| Formula | Symmetry | System | Theory | Remark | top zone-centre optical mode [1/cm] |
|---|---|---|---|---|---|
| Cu2HgSnSe2Te2 | Fmm2 | +0.5% uniaxial strain along [010] | SevenNet-0 (machine-learned potential) | without LO-TO splitting | 177 |